DFT results

compound & space group & case & theory & remark & result & experiment \\
\hline
ordered Mg$_{0.5}$Zn$_{0.5}$GeO$_{3}$ & #15 & at 300 K & r2SCAN & - & lattice thermal conductivity 5.5 W/(m K); isotopically pure lattice thermal conductivity 5.6 W/(m K); lattice thermal conductivity in 100 nm grains 3.7 W/(m K); lattice thermal diffusivity 2.0 mm²/s; isochoric heat capacity 2.73 MJ/(m³ K); heat capacity weighted anharmonic linewidth percent of frequency 1.8 & - \\
VBO$_{4}$ & #82 & - & r2SCAN & - & strongest Raman line 1068 cm-1; strongest Raman line percent of area 51; strongest Raman line efficiency 590 ×10⁻⁹ per cm per sr; total Raman efficiency 1200 ×10⁻⁹ per cm per sr; mean electronic permittivity 3.43 & - \\
ordered AgGa$_{0.5}$Al$_{0.5}$Se$_{2}$ & #82 & electron transport & HSE06+SOC & - & highest power factor over relaxation time (300 K) 1.5 ×10¹⁰ W/(m K² s); highest power factor over relaxation time (600 K) 4.2 ×10¹⁰ W/(m K² s); highest power factor over relaxation time (900 K) 7.5 ×10¹⁰ W/(m K² s) & - \\
CoCrO4 & Cmcm & - & r2SCAN+U & - & vibrational free energy (50 K) 76 meV/atom; vibrational free energy (100 K) 74 meV/atom; vibrational free energy (200 K) 66 meV/atom; vibrational free energy (298 K) 51 meV/atom; vibrational free energy (600 K) -31 meV/atom; vibrational free energy (1000 K) -194 meV/atom & - \\
PbTeO$_{3}$ (lead tellurite) & #76 & - & r2SCAN & - & energy above hull 0.0 meV/atom; cohesive energy 3.94 eV/atom; density 7.37 g/cm³; formation energy with spin-orbit coupling -1.143 eV/atom & PbTeO3 (plumbotellurite, α, orthorhombic): density = 7.2 g/cm³ \\
RhPS & #29 & - & r2SCAN & without LO-TO splitting & highest zone-center phonon 469 cm⁻¹ & - \\
barium bismuth oxide BaBi$_{2}$O$_{5}$ & #63 & - & r2SCAN & - & nearest neighbours (Bi–O) 2.15 Å; nearest neighbours (Ba–O) 2.71 Å & - \\
Sr$_{2}$EuCu$_{2}$GaO$_{7}$ & #46 & at 300 K & r2SCAN & - & frequency below which heat is carried in 100 nm grains (50%) 74 cm-1; frequency below which heat is carried in 100 nm grains (90%) 327 cm-1 & - \\
tetragonal lead titanate & #99 & - & r2SCAN & - & largest longitudinal e 3.67 C/m²; largest longitudinal d 105 pC/N; largest shear d 86.3 pC/N; size of hydrostatic d 72.1 pC/N; largest longitudinal g 283 mV m/N; largest thickness coupling k2 50.2 % & - \\
yttrium manganese tin sulfide Y$_{6}$MnSn$_{2}$S$_{14}$ & #143 & at 600 K & r2SCAN & - & lattice thermal conductivity (a) 0.72 W/(m K); lattice thermal conductivity (b) 0.72 W/(m K); lattice thermal conductivity (c) 0.78 W/(m K) & - \\
CaBi(BO$_{3}$)$_{2}$ & #148 & at 600 K & r2SCAN & - & lattice thermal conductivity 2.0 W/(m K); isotopically pure lattice thermal conductivity 2.0 W/(m K); lattice thermal conductivity in 100 nm grains 1.7 W/(m K); lattice thermal diffusivity 0.67 mm²/s; isochoric heat capacity 2.95 MJ/(m³ K); heat capacity weighted anharmonic linewidth percent of frequency 5.1 & - \\
ZnPo (zinc polonide) & #216 & electron transport & HSE06+SOC & - & Seebeck coefficient at 300 K (doping 1e+18 per cm³) -83 μV/K; Seebeck coefficient at 300 K (doping 1e+19 per cm³) -36 μV/K & - \\
calcium gallium aluminum selenide CaGaAlSe$_{4}$ & #125 & electron transport & HSE06+SOC & - & highest power factor over relaxation time (300 K) 13 ×10¹⁰ W/(m K² s); highest power factor over relaxation time (600 K) 38 ×10¹⁰ W/(m K² s); highest power factor over relaxation time (900 K) 61 ×10¹⁰ W/(m K² s) & - \\
YPtAs & P63/mmc & - & r2SCAN & - & zero point swelling 0.31 % of volume; volume at 300 K 20.40 Å³/atom; density at 300 K 9.74 g/cm³; static bulk modulus 113 GPa; bulk modulus at 0 K 112 GPa; bulk modulus at 300 K 109 GPa & - \\
spinel magnesium thiochromite & - & at 300 K & r2SCAN & - & cubic forces at classical thermal displacements percent of harmonic 16; four phonon percent of heat carrying phonons scattering 4; tunnelling percent of conductivity 2 & - \\
Hg$_{3}$Te$_{2}$Cl$_{2}$ & #199 & - & r2SCAN and r2SCAN+rVV10 & - & highest polar longitudinal frequency 186 cm-1 & - \\